Calculated properties

Formula  Symmetry  Case  Theory  Remark  Result
Ba2SrWO6  C2/m  (010) surface, 12.0 Å film  DFT-PBEsol  -  computed bandgap 2.9 eV
Sc3HfPd4  R-3m  W substituting for Hf, 1 in 4  rev-vdW-DF2  doubtful: it includes the strain energy of another functional's geometry  substitution energy 2.9 eV
La$_{3}$NiSn(10$\bar{1}$0) slab  #194  slab thickness = 6.4 Å  DFT-HSE06  -  computed bandgap 0.0 eV
CrCu$_{8}$(001) slab  #139  slab thickness = 7.3 Å  HSEsol  -  magnetic moment 0.5 μB per atom
Ti$_{3}$Ag$_{3}$S$_{8}$  #166  point defect Ti$_{Ag}^{0}$ (4-fold site), relative to the pure elements, supercell of 28 atoms  PET-OMat-S (machine-learned potential)  -  formation energy E$_{f}$ -2.5 eV
La2IrRhB2N2  P-4m2  (001) surface, 15.0 Å film  optB88-vdW  -  DOS near E$_{F}$ (about ±0.2 eV) 0.240 states/eV per atom
ZrCr$_{2}$Al$_{4}$  #139  point defect V$_{Cr}^{0}$, 28-atom simulation cell  DFT-r2SCAN  doubtful  average nearest-neighbor outward relaxation at the defect site -0.022 Å; largest atomic shift in the host crystal 0.079 Å
Mn$_{3}$Co$_{7}$  #123  -  DFT-PBEsol  not the ground state; doubtful  DOS near E$_{F}$ (about ±0.2 eV) 1.262 states/eV per atom; spin polarization P close to the Fermi level -33.36 %; isotropic shear modulus μ (Hill approximation) 148.7 GPa; E$_{Hill}$ 374.9 GPa; c$_{11}$ 495.8 GPa; c$_{12}$ 75.17 GPa